First-principles data

We ran DFT-LDA on a neutral oxygen monovacancy in rutile-type SiO2 (oxygen-rich, 24 atoms/cell) and found that its E_form is 7.15 eV. When a neutral N-on-C antisite in Ti4CN3 in P4/mmm (32-atom cell, from the pure elements) is calculated with SevenNet-0 (machine-learned potential), the E_form is -1.72 eV.